Simulation summary

Y2Hf2Cu2O (space group I4/mmm) was studied in r²SCAN, where its V/N equals 18.9 Å³ per atom.